First-principles data

| formula | space group | theory | theoretical density [g/cc] | formation energy with respect to competing phases [meV per atom] | cohesive energy [eV per atom] | density of states at the Fermi energy [per eV per atom] |
|---|---|---|---|---|---|---|
| Hf₆BeSb₂ | P6̄2m | r2SCAN+rVV10 | 12.11 | -78 | 6.03 | 0.35 |